Crystal & Space group & Case & Functional & Result \\
\hline
Tl2Pt2O7 & Fd-3m & start: r²SCAN, carriers: both & G₀W₀@r2SCAN & electron effective mass m* from single-shot GW along the axis of smallest mass 0.48 m₀; largest principal electron effective mass (G₀W₀) 0.48 m₀; assured electron density-of-states effective mass (G0W0) 0.46 m₀; n-type Fermi surface complexity factor Nv*K* from G0W0 0.9; assured electron Fermi-surface complexity factor Nv*K* at the G₀W₀ level 0.9; minimum directional hole effective mass (G₀W₀) 1.45 m₀ \\
Mg3CdZn2As4 & P42mc & start: r²SCAN, carriers: electrons & G₀W₀@r2SCAN & electron effective mass m* from single-shot GW along the axis of smallest mass 0.08 m₀; largest principal electron effective mass (G₀W₀) 0.10 m₀; assured electron density-of-states effective mass (G0W0) 0.08 m₀; n-type Fermi surface complexity factor Nv*K* from G0W0 0.9; assured electron Fermi-surface complexity factor Nv*K* at the G₀W₀ level 0.9 \\
Ba2(SO4)2·H2O & P31 & start: r²SCAN, carriers: electrons & G₀W₀@r2SCAN & electron effective mass m* from single-shot GW along the axis of smallest mass 0.54 m₀; largest principal electron effective mass (G₀W₀) 0.55 m₀; assured electron density-of-states effective mass (G0W0) 0.53 m₀; n-type Fermi surface complexity factor Nv*K* from G0W0 1; assured electron Fermi-surface complexity factor Nv*K* at the G₀W₀ level 1 \\
Ga2Si3O9 & P-1 & start: r²SCAN, carriers: electrons & G₀W₀@r2SCAN & electron effective mass m* from single-shot GW along the axis of smallest mass 0.37 m₀; largest principal electron effective mass (G₀W₀) 0.41 m₀; assured electron density-of-states effective mass (G0W0) 0.38 m₀; n-type Fermi surface complexity factor Nv*K* from G0W0 1; assured electron Fermi-surface complexity factor Nv*K* at the G₀W₀ level 1 \\